{"formula": "Ir3RhO8", "sg": "P2/m, monoclinic", "xc": "GGA-PBE", "lattice constant a [Å]": 4.533, "lattice constant b [Å]": 3.163, "lattice constant c [Å]": 9.057}
{"formula": "FeCoSi4", "sg": "R-3m", "case": "Zn substituting for Fe, 1 in 4", "xc": "GGA-PBE", "remark": "doubtful", "substitution energy [eV]": 1.47}
{"formula": "GaScO3", "sg": "R-3, rhombohedral", "xc": "SevenNet-0 (machine-learned potential)", "volume [Å³ per atom]": 11.0}
{"formula": "rocksalt ZrN", "sg": "Fm-3m, cubic", "xc": "optB88-vdW", "remark": "doubtful: it includes the strain energy of another functional's geometry", "formation energy [eV per atom]": -1.98, "lab value": "formation enthalpy -365.3 kJ/mol (fcc metal lattice, 298 K)"}
{"formula": "Ni6CoMn", "sg": "P4/mmm, tetragonal", "xc": "GGA-PBEsol", "magnetic moment [μB per atom]": 1.08}
{"formula": "ordered WGe0.5Si1.5", "sg": "Fdd2, orthorhombic", "case": "arsenic dopant on a silicon site (As_Si) (next to 3 Ge, 2 Si and 5 W), site fraction 1/12", "xc": "revTPSS", "density of states within about 0.4 eV of the Fermi level [states/eV per atom]": 0.186}
{"formula": "tetragonal WSi2", "xc": "LDA", "remark": "doubtful: it includes the strain energy of another functional's geometry", "formation energy [eV per atom]": -0.43, "lab value": "formation enthalpy -22.2 kcal/mol (298 K)"}
{"formula": "Mg3ZnIn2", "sg": "P-62m", "case": "neutral H interstitial, 36-atom cell, from the pure elements", "xc": "r²SCAN", "formation energy [eV]": 0.29}
{"formula": "ordered Hf0.5Ti0.5Se2", "sg": "P-3m1, trigonal", "case": "neutral vacant hafnium site (Vac_Hf), supercell size: 24 atoms", "xc": "PBE+D3(BJ)", "density of states within about 0.4 eV of the Fermi level [states/eV per atom]": 0.502}
{"formula": "SiO2", "case": "(100) slab, ~13 Å thick, outermost O replaced by Se", "xc": "GGA-PBE", "remark": "doubtful", "density of states within about 0.2 eV of the Fermi level [states/eV per atom]": 0.059}
{"formula": "PbGe", "sg": "P3m1, trigonal", "case": "bismuth dopant on a lead site (Bi_Pb) (site 1 of 3), site fraction 1/12", "xc": "optB88-vdW", "density of states within about 0.4 eV of the Fermi level [states/eV per atom]": 0.434}
{"formula": "GaAl5N6", "sg": "P31m, trigonal", "xc": "LDA", "hole mass (harmonic mean over directions) [m_e]": 0.617}
{"formula": "ordered Sn0.5Si0.5O2 (100)", "sg": "P-421m, tetragonal", "case": "9.1 Å thick", "xc": "PW91", "theoretical band gap [eV]": 1.86}
{"formula": "ZnMgSi2O6", "sg": "R3, rhombohedral", "case": "neutral vacant magnesium site (Vac_Mg), supercell size: 40 atoms", "xc": "GGA-PBEsol", "net spin moment of the cell [μB]": 2, "largest spin moment on one atom [μB]": 0.148}
{"formula": "4H-Ag (0001)", "sg": "P63/mmc, hexagonal", "case": "12.1 Å thick", "xc": "GGA-PBE", "work function [eV]": 4.51, "lab value": "Ag (fcc (A1), Fm-3m): work function 4.5 eV"}
{"formula": "ZnTiO2Cl2", "case": "sheet", "xc": "GGA-PBE", "remark": "doubtful", "electron affinity [eV]": 5.35}
{"formula": "Si2CGe", "sg": "Pmn21, orthorhombic", "xc": "GGA-PBEsol", "lattice constant a [Å]": 3.378, "lattice constant b [Å]": 7.177, "lattice constant c [Å]": 4.876, "density [g/cm³]": 3.956, "mean distance to the nearest neighbour [Å]": 2.020, "shortest distance between two atoms [Å]": 1.912}
{"formula": "VMoS3Se", "sg": "P3m1, trigonal", "xc": "LDA", "density of states within about 0.4 eV of the Fermi level [states/eV per atom]": 0.404, "spin polarisation near the Fermi level [%]": -9.03, "largest spin moment on one atom [μB]": 0.389}
{"formula": "AlCrO2Cl2", "sg": "Pmm2, orthorhombic", "xc": "r2SCAN+rVV10", "volume [Å³ per atom]": 15.3}
{"formula": "MgCaF4 (010)", "sg": "Cmmm, orthorhombic", "case": "14.3 Å thick", "xc": "GGA-PBEsol", "ionization energy [eV]": 8.29}
{"formula": "Al3GaPAs3 (010)", "sg": "Cm, monoclinic", "case": "10.0 Å thick", "xc": "HSE06@PBE", "ionization energy [eV]": 5.72}
{"formula": "ordered Al0.2Sc0.8N", "sg": "R-3m, rhombohedral", "case": "neutral interstitial oxygen (O_i), supercell size: 40 atoms", "xc": "HSE03", "theoretical widest gap near the Fermi level [eV]": 0.946, "theoretical gap between filled and empty levels [eV]": 0.946}
{"formula": "Ge2Sb4SeTe7", "sg": "Cm", "xc": "rev-vdW-DF2", "remark": "doubtful: the gap is so narrow that the bands may be inverted", "hole mass (harmonic mean over directions) [m_e]": 0.203}
{"formula": "Al5Zn2", "sg": "C2/m, monoclinic", "case": "neutral antisite zinc on the aluminum sublattice (Zn_Al) (next to 10 Al and 2 Zn), Zn-rich limit, 35-atom supercell", "xc": "GGA-PBEsol", "remark": "doubtful: it includes the strain energy of another functional's geometry", "formation energy [eV]": 0.13}
{"formula": "L10 FeNi (101)", "sg": "P4/mmm, tetragonal", "case": "10.1 Å thick", "xc": "PET-OMat-S (machine-learned potential)", "surface energy [J/m²]": 2.15}
{"formula": "ordered Sc0.5In0.5N", "sg": "P3m1, trigonal", "case": "oxygen dopant on a nitrogen site (O_N) (site 4 of 6), site fraction 1/18", "xc": "MACE-MPA-0 (machine-learned potential)", "substitution energy [eV]": -2.84}
{"formula": "ZnInAlO4", "sg": "R3m", "xc": "PET-MAD-S 1.6 (machine-learned potential)", "volume [Å³ per atom]": 11.2}
{"formula": "ordered W0.25Mo0.75", "sg": "P4/mmm, tetragonal", "case": "niobium dopant on a tungsten site (Nb_W), 25% Nb doping, +1.5% biaxial strain in the (001) plane", "xc": "PW91", "density of states within about 0.4 eV of the Fermi level [states/eV per atom]": 0.561}
{"formula": "ordered Mg0.5Zn0.5F2", "sg": "P-421m, tetragonal", "xc": "GGA-PBEsol", "volume [Å³ per atom]": 11.4}
{"formula": "HfZrO4", "sg": "P-4m2", "case": "neutral O vacancy (next to 2 Zr), 24-atom cell", "xc": "HSE06@PBE", "theoretical widest gap near the Fermi level [eV]": 3.701, "theoretical gap between filled and empty levels [eV]": 2.070}
{"formula": "Cd4Zn2TeS5", "sg": "C2", "xc": "GGA-PBEsol", "formation energy [eV per atom]": -0.62}
{"formula": "PtTaS3Te", "case": "two-dimensional crystal", "xc": "GGA-PBEsol", "remark": "doubtful", "density of states within about 0.4 eV of the Fermi level [states/eV per atom]": 0.428}